Simulation summary

crystal  case  theory  remark  free-energy increase ΔG at 25 °C between the two states identified by ωB97M-V as setting the barrier [kJ mol⁻¹]
the aqueous oxidation of the Ge-Si bond of Ge(SiH3)2(OH)-SiH3 (a cluster model of SiGe) by H2O2 with HF  3 further explicit waters, etchant at 1 mol/L, its parts already together, multistep oxidation  B3LYP-D4/C-PCM  this method missed its lab check; ωB97M-V's barriers for Ge and SiGe are far above those from measured etch rates  61.9